[the Boltzmann equation for a metal (r2SCAN, scaled by Ziman's formula, with PBEsol's spin-orbit correction)] orthorhombic Hf₃ScN₄ in #65, spin-orbit: if heavy: phonon contribution to the resistivity at 77 K from Ziman's formula with the r2SCAN functional and any spin-orbit coupling (SOC) correction = 1.69 μΩ cm
[r2SCAN] pyrite-type palladium diarsenide: λ⟨ω²⟩ (r2SCAN) = 44 meV², logarithmic average phonon frequency ω_log = 17.3 meV
[r2SCAN] triclinic ordered LaSe₁.₇₅S₀.₂₅ in #1: volume = 25.9 A^3/atom
[r2SCAN] hexagonal Co₆TiGe₆ in #191: crystallographic density D_x = 8.50 g/cm^3, ΔE vs. competing phases = 76 meV per atom, atomization energy per atom = 4.48 eV/atom, DOS at the Fermi level = 0.40 per eV per atom
[r2SCAN+rVV10] cubic BaZrO3 in Pm-3m: crystallographic density D_x = 6.22 g/cm^3, ΔE vs. competing phases = -54 meV per atom, atomization energy per atom = 7.00 eV/atom [experiment: density 6.26 g/cm³ (cubic, theoretical density)]
[r2SCAN] rhombohedral TbRbS₂ in #166: shear modulus G = 29 GPa, Young's modulus = 72 GPa
[phonons at Γ and the response to a field (r2SCAN)] monoclinic Mg₂Ge₃O₈ in #12: low-frequency dielectric constant used as input to AMSET = 9.3, effective polar phonon energy = 82 meV
[r2SCAN] monoclinic Ti₂Ce₅O₁₂ in #12: volume = 14.3 A^3/atom
[r2SCAN] orthorhombic Ni₂Co₇(310) slab in #63: surface energy σ = 2.42 J/m2
[DD-r2SCANH with spin-orbit coupling] chalcopyrite cadmium silicon arsenide: minimum direct energy gap less the fundamental gap with the dielectric-dependent hybrid DD-r²SCANH = 0.00 eV
[Meep, on r2SCAN with the gap of HSE06] La6OsO12 in R-3: wire-grid PER at 248 nm = 5.9 dB, transmission of the wire grid at 248 nm = 71 %
[Meep, on r2SCAN with the gap of HSE06] monoclinic NiLaTeO₆ in #5: wire-grid PER at 365 nm = 0.6 dB, transmission of the wire grid at 365 nm = 95 %